BaHgSn intermetallic (space group P6₃/mmc) by GGA-PBEsol → crystallographic density Dx 7.76 g/cm^3, energy relative to the most stable decomposition products 17 meV per atom, DOS at the Fermi level 0.11 per eV per atom
MnFeCo₆ intermetallic (space group Amm2) by r²SCAN → crystallographic density Dx 8.49 g/cm^3, energy relative to the most stable decomposition products 10 meV per atom, cohesive energy (E_coh) 4.64 eV per atom, DOS at the Fermi level 0.70 per eV per atom